At the PBEsol ΔSCF on r²SCAN+rVV10 geometries level, a Cl atom (in Cl4Si2; bonded to Si; one of 4 alike) of the adsorbed product of the step O-Si(SiCl3)Cl2* + H → O-Si(SiCl3)Cl* + HCl (earlier: Si2Cl6 binds at O-H and loses Cl as HCl; SiCl3 = trichlorosilyl) on α-cristobalite SiO2(101) with 4.9 single silanols per nm² (coverage 0.61 per nm²) (remark: not checked against measurements; the product may have lower forms) shows a Cl 2p3/2 binding energy minus that of Cl bonded to Si in gaseous Si2Cl6 of -0.70 eV.

At the HSE06 ΔSCF on r²SCAN+rVV10 geometries level, a Cl atom (in AlCl2; bonded to Al; accepting an H bond from O; one of 2 alike) of the adsorbed product of the step O-H* + AlCl3 → O-AlCl2* + HCl on hydroxylated (0001) surface of α-Al2O3 with a bridging OH density of 15.3 nm⁻² (coverage 0.73 per nm²) (remark: not checked against measurements; the product may have lower forms) shows a Cl 2p3/2 binding energy minus that of Cl bonded to Al in gaseous AlCl3 of -4.10 eV.

At the RPBE ΔSCF on r²SCAN+rVV10 geometries level, a Cl atom (in Cl3Ti; bonded to Ti, and to Mo of the surface) of the adsorbed product of the step TiCl4 → TiCl3* + Cl* on p(2×1)-O/Mo(110) (0.5 ML, threefold hollow) (coverage 0.89 per nm²) (remark: not checked against measurements; the product may have lower forms) shows a Cl 2p3/2 BE shift (after adding the work function of the surface without adsorbates, reference: Cl attached to Ti in TiCl4 vapor) of -2.23 eV.

At the r²SCAN ΔSCF on r²SCAN+rVV10 geometries level, a Cl atom (in Cl4Mo; bonded to Mo, and to Ru of the surface; one of 2 alike) of the adsorbed product of the step MoCl5 → MoCl4* + Cl* on pristine ruthenium (0001) substrate (coverage 0.99 per nm²) (remark: not checked against measurements; the product may have lower forms) shows a Cl 2p3/2 BE shift (after adding the work function of the surface without adsorbates, reference: Cl attached to H in HCl vapor) of -3.81 eV, an initial-state contribution to the Cl 2p3/2 core-level shift relative to Cl bonded to H in gas-phase HCl, with the work function of the adsorbate-free surface added of 0.36 eV and a final-state term of ΔBE(Cl 2p3/2) vs. Cl bonded to H in gas-phase HCl, after adding the work function Φ of the adsorbate-free surface of -4.17 eV.

At the PBEsol ΔSCF on r²SCAN+rVV10 geometries level, a Cl atom (bonded to Si, and to Ir of the surface) of intact adsorbed SiCl4 on Ir(111), with a quarter layer of O in fcc hollows (2×2) (coverage 0.98 per nm²) (remark: not checked against measurements; at best metastable, as a reacted form is lower) shows a Cl 2p3/2 BE shift (after adding the work function of the surface without adsorbates, reference: Cl attached to Si in SiCl4 vapor) of -1.24 eV.

At the r²SCAN ΔSCF on r²SCAN+rVV10 geometries level, a Cl atom (bonded to Mo, and to Cu of the surface; one of 2 alike) of intact adsorbed MoCl5 on pristine copper (111) substrate (coverage 1.14 per nm²) (remark: not checked against measurements; may include a change of magnetic state) shows a Cl 2p3/2 BE shift (after adding the work function of the surface without adsorbates, reference: Cl attached to H in HCl vapor) of -4.25 eV and a final-state term of ΔBE(Cl 2p3/2) vs. Cl bonded to H in gas-phase HCl, after adding the work function Φ of the adsorbate-free surface of -4.23 eV.

According to HSE06 ΔSCF on r²SCAN+rVV10 geometries, a Cl atom (bonded to Zr; accepting an H bond from O; Cl-Zr 2.59 Å; one of 3 alike) of intact adsorbed ZrCl4 on OH-terminated amorphous InGaZnO4 (6.9 OH nm⁻²) (coverage 0.86 per nm²) (remark: not checked against measurements; one small patch, and a learned potential made the glass; the surface is metastable, as it has a lower form; a bond of the surface opens) has a Cl 2p3/2 binding energy minus that of Cl bonded to Zr in gaseous ZrCl4 of -3.35 eV.

At the r²SCAN ΔSCF on r²SCAN+rVV10 geometries level, a Cl atom (in Cl3Ta; bonded to Ta) of reacted TaCl5 (split into Cl3Ta (on Ni and Si) and 2 × Cl (on Si)) on bare (010) surface of NiSi (space group Pnma, b < a and b < c) (coverage 0.89 per nm²) (remark: not checked against measurements; the thin slab distorts; the surface is metastable, as it has a lower form; other products may be lower) shows a ΔE_B(Cl 2p3/2) vs. the mean for inequivalent Ta-bound Cl in TaCl5(g) after adding the work function Φ of the adsorbate-free surface of -2.49 eV, an initial-state part of the Cl 2p3/2 shift (relative to Cl bonded to Ta in gaseous TaCl5, the mean over its unlike such atoms, after adding the adsorbate-free surface's work function) of -0.38 eV and a final-state (screening) part of the Cl 2p3/2 shift (relative to Cl bonded to Ta in gaseous TaCl5, the mean over its unlike such atoms, after adding the adsorbate-free surface's work function) of -2.11 eV.